First-principles data

According to r2SCAN meta-GGA, BaCaMg4P4 (space group Cmme) has a density ρ of 2.896 g/cm^3, a mean nearest-neighbour distance of 2.701 angstrom, a length of lattice vector a of 5.895 angstrom, a length of lattice vector b of 13.17 angstrom, a lattice parameter c of 11.78 angstrom and an average P-site bond length (4 nearest neighbors) of 2.567 angstrom.